DFT results

We ran ωB97M-V//r²SCAN+rVV10 on the reaction [C2H3O2]* + HfCp(OMe)3 → OMe* + [C2H3O2]Hf(C5H5)(OMe)2* (HfCp(OMe)3 = (cyclopentadienyl)trimethoxohafnium) at a full inhibitor layer of acetic acid (bound by AcOH + OH* → C2H3O2* + H2O; 6.7 per nm²), less one molecule per cell, on amorphous HfO2 with 6.7 OH/nm² (1.19 nm² of surface per supercell) (remark: not checked against measurements; a higher saddle may lie on the way; an unconfirmed saddle; one patch of a glass that a learned potential made) and found that its ΔETS (vs. separated reactants) is 0.13 eV and its activation barrier from the adsorbed state is 1.19 eV. When the reaction Ru(tmm)(CO)3 → Ru(tmm)(CO)2* + CO* (Ru(tmm)(CO)3 = tricarbonyl(trimethylenemethane)ruthenium) at a full inhibitor layer of aniline (bound by aniline → C6H6N* + ½ H2; 2.7 per nm²) on bare W(110) (1.48 nm² cell) is calculated with r²SCAN+rVV10, the q_Bader of the reacting Ru atom at the transition state is 0.77 e and the q_Bader of the reacting C atom at the transition state is -0.07 e. When MoO2Cl2 adsorbed on a full inhibitor layer of benzoic acid (bound by PhCOOH + OH* → C7H5O2* + H2O; 3.4 per nm²) on amorphous SiO2 with 4.1 OH/nm² (1.45 nm² of surface per supercell) is calculated with r²SCAN+rVV10 (remark: one patch of a glass that a learned potential made; the slab has a lower form), the minimum Mo(molecule)–H(inhibitor) distance is 3.02 Å and the net Bader charge of the adsorbed molecule is -0.03 e. We ran transition-state theory on optB88-vdW//r²SCAN+rVV10 on the reaction LaCp3 → C15H14La* + H* (by C-H scission, on the surface's metal atoms; LaCp3 = tris(cyclopentadienyl)lanthanum) at a full inhibitor layer of butanethiol (bound by BuSH → C4H9S* + ½ H2; 5.6 per nm²) on bare TiN(100) (1.78 nm² cell, gas at 10 Pa) (remark: not checked against measurements; from a constrained structure, not a true saddle; other bonds change too; the inhibitors move aside, over an unknown barrier; the reference layer relaxed to a lower form; with estimated vibrations) and found that its log10[k(250 °C)/s⁻¹] for the adsorbed precursor state reacting is -52.0. We ran r²SCAN+rVV10 on HfCl4 adsorbed on c(2×2)-Cl phase on Cu(100), half a monolayer in the fourfold hollow sites (1.01 nm² of surface per supercell) and found that its shortest distance from the molecule's Hf to the surface's Cl is 3.55 Å and its net Bader charge of the adsorbed molecule is 0.00 e. When the reaction [C11H26NSi]* + Hf(NMe2)4 → NMe2* + [C11H26NSi]Hf(NMe2)3* (Hf(NMe2)4 = tetrakis(dimethylamido)hafnium) at a full inhibitor layer of (dimethylamino)dimethyl(octyl)silane (bound by SiMe2(nOct)(NMe2) → SiC12H28N* + ½ H2; 1.9 per nm²), less one molecule per cell, on bare Ru(0001) slab (1.57 nm² of surface per supercell) is calculated with rev-vdW-DF2//r²SCAN+rVV10 (remark: not checked against measurements; from a constrained structure, not a true saddle; the reference layer relaxed to a lower form), the ΔETS (vs. separated reactants) is 1.69 eV and the activation barrier from the adsorbed state is 2.73 eV. When the reaction Hf(NEtMe)4 → Hf(NEtMe)3* + NEtMe* (opening one of the surface's Si-Si bonds; Hf(NEtMe)4 = tetrakis(ethylmethylamido)hafnium) on dimerized Si(100)-(2×1) surface saturated with one Cl atom per dimer atom (10 Pa gas pressure, 1.18 nm² cell) is calculated with transition-state theory on rev-vdW-DF2//r²SCAN+rVV10 (remark: this method missed its lab check on sticking probabilities; a higher saddle may lie on the way; a lower path may exist; an electron probably moves on adsorption; crowded by its periodic images; the product can fall back, so it assumes a further step that takes 1 s; with estimated vibrations), the log10 of the net rate per site in s⁻¹ at 150 °C, ignoring competing reactions is -37.6, the log10 of the net rate per site in s⁻¹ at 250 °C, ignoring competing reactions is -34.0, the log10 of the net rate per site in s⁻¹ at 350 °C, ignoring competing reactions is -31.7 and the log10 of the net rate per site in s⁻¹ at 450 °C, ignoring competing reactions is -30.0.